Crystal, System, Theory, Remark, Adsorption energy ΔE_ads (exothermic negative) [eV]
(CH₃)₃CNH₂ adsorbed on the Ir(111) surface with 1.9 preadsorbed Cp ligands per nm², 1.61 nm² surface supercell, optB88-vdW//rev-vdW-DF2, the same calculation in rev-vdW-DF2 missed its lab check on clean surfaces; the layer has a lower arrangement that the search missed, -1.42